DFT results

PBE against the same structure predicts that cubic SnPtGd (F4̄3m, No. 216) (compare: structure) has a PBE energy relative to the lower-energy structure reported in the trial of 89 meV/atom.
PBE against the same structure gives cubic AuLuGe (F4̄3m, No. 216) (compare: structure) a PBE energy relative to the lower-energy structure reported in the trial of 51 meV/atom.
PBE against the same structure gives trigonal ZnOHF (P3m1, No. 156) (compare: structure) a PBE energy relative to the lower-energy structure reported in the trial of 28 meV/atom.
PBE against the same structure predicts that cubic AlWTi₂ (Fm3̄m, No. 225) (compare: structure) has a PBE energy relative to the lower-energy structure reported in the trial of 32 meV/atom.
PBE against the same structure predicts that HfIrSi (P-62m) (compare: structure) has a PBE energy relative to the lower-energy structure reported in the trial of 32 meV/atom.
PBE against the same structure predicts that tetragonal LiF (P4₂/mnm, No. 136) (compare: structure) has a PBE energy relative to the lower-energy structure reported in the trial of -1 meV/atom.
PBE against the same structure predicts that L21 SnPd₂Gd (compare: structure) has a PBE energy relative to the lower-energy structure reported in the trial of 29 meV/atom.